Calculated properties

[DFT-r2SCAN] Cu2TiSe3 [#12]: average on-site harmonic force constant for copper = 87 N/m, average on-site harmonic force constant for titanium = 150 N/m, average on-site harmonic force constant for selenium = 132 N/m
[r2SCAN+U] Ca2Cr2O5 [#46]: average on-site harmonic force constant for calcium = 120 N/m, average on-site harmonic force constant for chromium = 376 N/m, average on-site harmonic force constant for oxygen = 194 N/m
[DFT-r2SCAN] V2O5 [#9]: average on-site harmonic force constant for vanadium = 652 N/m, average on-site harmonic force constant for oxygen = 254 N/m
[r2SCAN+rVV10] TiP2Se6 [#146]: average on-site harmonic force constant for titanium = 167 N/m, average on-site harmonic force constant for phosphorus = 293 N/m, average on-site harmonic force constant for selenium = 121 N/m
[DFT-r2SCAN] Sr2OsH6 [#225]: average on-site harmonic force constant for strontium = 89 N/m, average on-site harmonic force constant for osmium = 487 N/m, average on-site harmonic force constant for hydrogen = 84 N/m
[DFT-r2SCAN] Pr(SO4)(OH) [#14]: average on-site harmonic force constant for praseodymium = 205 N/m, average on-site harmonic force constant for hydrogen = 277 N/m, average on-site harmonic force constant for sulfur = 1249 N/m, average on-site harmonic force constant for oxygen = 368 N/m
[r2SCAN+U] YMnTeO6 [#15]: average on-site harmonic force constant for yttrium = 177 N/m, average on-site harmonic force constant for manganese = 338 N/m, average on-site harmonic force constant for tellurium = 744 N/m, average on-site harmonic force constant for oxygen = 224 N/m
[r2SCAN+U] Mg2MnO4 [P4122]: average on-site harmonic force constant for magnesium = 196 N/m, average on-site harmonic force constant for manganese = 489 N/m, average on-site harmonic force constant for oxygen = 238 N/m
[r2SCAN+U] CoInF6 [P-1]: average on-site harmonic force constant for cobalt = 356 N/m, average on-site harmonic force constant for indium = 319 N/m, average on-site harmonic force constant for fluorine = 123 N/m
[DFT-r2SCAN] LaCu [Pnma]: average on-site harmonic force constant for lanthanum = 62 N/m, average on-site harmonic force constant for copper = 52 N/m
[r2SCAN+rVV10] BaGd2Te4 [#62]: average on-site harmonic force constant for barium = 53 N/m, average on-site harmonic force constant for gadolinium = 98 N/m, average on-site harmonic force constant for tellurium = 76 N/m
[r2SCAN+rVV10] CsSnSe3 [#2]: average on-site harmonic force constant for cesium = 25 N/m, average on-site harmonic force constant for tin = 176 N/m, average on-site harmonic force constant for selenium = 99 N/m
[DFT-r2SCAN] 2H delafossite CuAlO2: average on-site harmonic force constant for copper = 173 N/m, average on-site harmonic force constant for aluminum = 333 N/m, average on-site harmonic force constant for oxygen = 294 N/m
[DFT-r2SCAN] ThOS [#129]: average on-site harmonic force constant for thorium = 225 N/m, average on-site harmonic force constant for oxygen = 149 N/m, average on-site harmonic force constant for sulfur = 109 N/m
[DFT-r2SCAN] ordered Cd0.75Zn0.25O [#215]: average on-site harmonic force constant for cadmium = 147 N/m, average on-site harmonic force constant for zinc = 156 N/m, average on-site harmonic force constant for oxygen = 164 N/m
[DFT-r2SCAN] Fe2MnAl [#107]: average on-site harmonic force constant for iron = 119 N/m, average on-site harmonic force constant for manganese = 148 N/m, average on-site harmonic force constant for aluminum = 147 N/m
[DFT-r2SCAN] Ta3Al3C [#227]: average on-site harmonic force constant for tantalum = 232 N/m, average on-site harmonic force constant for aluminum = 175 N/m, average on-site harmonic force constant for carbon = 260 N/m
[DFT-r2SCAN] Y3NS3 [#62]: average on-site harmonic force constant for yttrium = 158 N/m, average on-site harmonic force constant for nitrogen = 193 N/m, average on-site harmonic force constant for sulfur = 106 N/m
[DFT-r2SCAN] shandite-type Ni3Sn2S2: average on-site harmonic force constant for nickel = 113 N/m, average on-site harmonic force constant for tin = 76 N/m, average on-site harmonic force constant for sulfur = 174 N/m
[r2SCAN+rVV10] ZnC6H2O4N2·2H2O [P-1]: average on-site harmonic force constant for zinc = 144 N/m, average on-site harmonic force constant for carbon = 825 N/m, average on-site harmonic force constant for oxygen = 466 N/m, average on-site harmonic force constant for nitrogen = 649 N/m, average on-site harmonic force constant for hydrogen = 241 N/m
[r2SCAN+rVV10] YInSeS [#160]: average on-site harmonic force constant for yttrium = 126 N/m, average on-site harmonic force constant for indium = 22 N/m, average on-site harmonic force constant for selenium = 79 N/m, average on-site harmonic force constant for sulfur = 92 N/m
[DFT-r2SCAN] orthorhombic perovskite CaZrS3: average on-site harmonic force constant for calcium = 66 N/m, average on-site harmonic force constant for zirconium = 163 N/m, average on-site harmonic force constant for sulfur = 108 N/m
[DFT-r2SCAN] CuAl3Se5 [#1]: average on-site harmonic force constant for copper = 59 N/m, average on-site harmonic force constant for aluminum = 169 N/m, average on-site harmonic force constant for selenium = 142 N/m
[DFT-r2SCAN] MoO3 [#33]: average on-site harmonic force constant for molybdenum = 745 N/m, average on-site harmonic force constant for oxygen = 266 N/m
[DFT-r2SCAN] Cu2ScO4 [#88]: average on-site harmonic force constant for copper = 334 N/m, average on-site harmonic force constant for scandium = 169 N/m, average on-site harmonic force constant for oxygen = 214 N/m
[DFT-r2SCAN] Cs3(HSeO4)(SeO4) [#11]: average on-site harmonic force constant for cesium = 33 N/m, average on-site harmonic force constant for hydrogen = 165 N/m, average on-site harmonic force constant for selenium = 946 N/m, average on-site harmonic force constant for oxygen = 262 N/m
[r2SCAN+rVV10] hexagonal LaCl3 [#176]: average on-site harmonic force constant for lanthanum = 126 N/m, average on-site harmonic force constant for chlorine = 69 N/m
[DFT-r2SCAN] Nb3SiC [Cmcm]: average on-site harmonic force constant for niobium = 244 N/m, average on-site harmonic force constant for silicon = 205 N/m, average on-site harmonic force constant for carbon = 237 N/m
[DFT-r2SCAN] Ba2CuO2F2 [#139]: average on-site harmonic force constant for barium = 113 N/m, average on-site harmonic force constant for copper = 210 N/m, average on-site harmonic force constant for oxygen = 134 N/m, average on-site harmonic force constant for fluorine = 37 N/m
[DFT-r2SCAN] Rh2Al9 [#14]: average on-site harmonic force constant for rhodium = 226 N/m, average on-site harmonic force constant for aluminum = 108 N/m
[r2SCAN+rVV10] BaN [#12]: average on-site harmonic force constant for barium = 85 N/m, average on-site harmonic force constant for nitrogen = 201 N/m
[DFT-r2SCAN] γ-BiB3O6: average on-site harmonic force constant for bismuth = 178 N/m, average on-site harmonic force constant for boron = 499 N/m, average on-site harmonic force constant for oxygen = 387 N/m